[r2SCAN] CrCoB₈ in P2₁2₁2: net magnetization = 0.0 μB per atom
[r2SCAN] K₂AuAlAs₂ in Ibam: net magnetization = 0.0 μB per atom
[r2SCAN] CaAgCu4O8 in I-4 (remark: the magnetic order is undecided): net magnetization = 0.1 μB per atom
[r2SCAN] GdPt₃Si in P4mm (remark: the magnetic order is undecided): net magnetization = 0.0 μB per atom
[r2SCAN] EuZnAsF in P4/nmm: net magnetization = 0.0 μB per atom
[r2SCAN] RbMo₂O₆ in Cmmm: net magnetization = 0.0 μB per atom
[vdW-DF-cx] lead(II) bromide (PbBr₂) in Fm3̄m: net magnetization = 0.0 μB per atom
[r2SCAN+rVV10] Ti₂TaO₆Br in Cmcm: net magnetization = 0.0 μB per atom
[r2SCAN+U] LiCo(CO₃)₂ in R3̄: net magnetization = 0.0 μB per atom
[PBE] FeSi-type chromium monogermanide: net magnetization = 0.0 μB per atom
[PBE] RbPbLuF₆ in Cmc2₁: net magnetization = 0.0 μB per atom
[r2SCAN+rVV10] NaSbSe₂ in P4₁2₁2: net magnetization = 0.0 μB per atom